DFT results

Crystal; Symmetry; Case; Method; Remark; net spin moment [μ_B/atom]; measured
N₂NiPb₂; Fmmm, No. 69; -; PBEsol+SOC; -; 0.00; -
Co3N; P6322; -; PBEsol; -; 0.62; -
Au₃MgMn₂; P4/mmm, No. 123; -; HISS; not the ground state; 1.54; -
rhombohedral FeLaO₃; -; -; r2SCAN; -; 0.99; FeLaO3 (orthorhombic perovskite, Pnma): saturation moment per atom 0.0088 μB (single crystal, in a saturating field, weak ferromagnetic moment of canted antiferromagnet, bulk)
Al₃Co₅FeSi₃; Imm2, No. 44; -; r2SCAN; doubtful; 0.21; -
CdMn₃Te₄; P4̄3m, No. 215; -; r2SCAN; not the ground state; 1.88; -
KSmSe2; R-3m; at 0.5 GPa; PBEsol+SOC; -; 1.24; -
BaMnOS; P2₁/m, No. 11; -; DD-RSH-CAM; -; 0.00; -
B20 MnSi; -; (001) in-plane biaxial strain of +0.75%; optB86b-vdW; -; 0.49; unstrained MnSi (P213): saturation moment per atom 0.2 μB (below Curie temperature)
PtPdNi4; F-43m; on the lattice of MnPdNi4; PBEsol; -; 0.51; -
F₆MgV₂; C2/m, No. 12; -; r2SCAN+D3(BJ); not the ground state; 0.67; -
W3Fe; Fm-3m; -; revTPSS; not the ground state; 0.47; -
Nb2Mo2Se5Te3; P3m1; -; optB88-vdW; -; 0.05; -
MoVS4; P-6m2; -; HSE06; -; 0.17; -
anti-ThCr2Si2-type Er2BiO2; I4/mmm; -; HSE06; -; 1.19; -
Au2CrInO4; C2/m; -; TM; not the ground state; 0.00; -